DFT results

Compound, System, Method, Remark, Shortest bond from adsorbate Hf to surface Mo [Å], Shortest bond from adsorbate Cl to surface Mo [Å], Largest change in Hf-Cl bond length on adsorption [Å]
HfCl4 adsorbed on bare β-Mo2N(001), "coverage 0.69 per nm², intact", r²SCAN+rVV10, "the surface is metastable, as it has a lower form", 2.90, 2.54, 0.188